DFT results

With r2SCAN+rVV10, we obtain for the TiRe(100) [Pm3̄m]/La₂O₂Te(101) [I4/mmm] interface (remark: this method failed a lab check: work of separation) a work of separation of 1.66 J/m².

With r2SCAN+rVV10, we obtain for the Tb(101̄0) [P6₃/mmc]/PdCu₃(100) [Pm3̄m] interface a work of separation of 3.46 J/m², a shortest distance across of 2.57 Å and a contact potential of -1.49 eV.